First-principles data

Within PBEsol, Mo3Al2C [P4_132] (+1.5% biaxial strain in the (110) plane) is found to have an electronic DOS in a window of about ±0.4 eV centered on the Fermi energy of 0.658 states/eV per atom, an energy difference ΔE with respect to the unstrained lattice of 6.144 meV/atom and a mean in-plane normal stress in the tension-positive convention of 5.121 GPa.
Hf2TiMo9 [Immm] was studied in HSEsol, where its electronic DOS in a window of about ±0.4 eV centered on the Fermi energy equals 0.492 states/eV per atom.
Within PBEsol, Mn3FeCo2Ni6 [Pmm2] (+2% biaxial strain in the (001) plane) is found to have an electronic DOS in a window of about ±0.4 eV centered on the Fermi energy of 1.264 states/eV per atom, a spin polarization near EF of 11.38 %, a maximum spin magnetic moment on a single atom of 2.842 Bohr magnetons and a mean in-plane normal stress in the tension-positive convention of 8.275 GPa.
Within mBEEF, Fe2Co3Ga [P-3m1] is found to have an electronic DOS in a window of about ±0.4 eV centered on the Fermi energy of 0.263 states/eV per atom, a spin polarization near EF of 23.18 % and a maximum spin magnetic moment on a single atom of 2.953 Bohr magnetons.
Within HSE06, W18O49 [P2/m] is found to have an electronic DOS in a window of about ±0.4 eV centered on the Fermi energy of 0.160 states/eV per atom.
Ta2WMoCo8 [P3m1] was studied in optB88-vdW, where its electronic DOS in a window of about ±0.4 eV centered on the Fermi energy equals 1.565 states/eV per atom, its spin polarization near EF equals -8.06 % and its maximum spin magnetic moment on a single atom equals 0.800 Bohr magnetons.
SrAuIn [Pnma] (+2.25% biaxial strain in the (001) plane) was studied in MS-PBEl, where its electronic DOS in a window of about ±0.4 eV centered on the Fermi energy equals 0.497 states/eV per atom.
Within HSEsol, Ti6PdSn [P-3] is found to have an electronic DOS in a window of about ±0.4 eV centered on the Fermi energy of 0.665 states/eV per atom.
CePd2Al3In5 [Cm] (-3% biaxial strain in the (100) plane) was studied in r2SCAN, where its electronic DOS in a window of about ±0.4 eV centered on the Fermi energy equals 0.386 states/eV per atom, its spin polarization near EF equals 27.86 % and its maximum spin magnetic moment on a single atom equals 0.974 Bohr magnetons.
Within rVV10, MoPd12 [Im-3] is found to have an electronic DOS in a window of about ±0.4 eV centered on the Fermi energy of 1.162 states/eV per atom.
Within r2SCAN, Nb3Cr5C4 [P4mm] (no spin) is found to have an electronic DOS in a window of about ±0.4 eV centered on the Fermi energy of 0.681 states/eV per atom.
Zr3TiSe4 [Fdd2] (-1.6% biaxial strain in the (100) plane) was studied in r2SCAN, where its electronic DOS in a window of about ±0.4 eV centered on the Fermi energy equals 0.480 states/eV per atom, its energy difference ΔE with respect to the unstrained lattice equals 6.248 meV/atom and its mean in-plane normal stress in the tension-positive convention equals -3.317 GPa.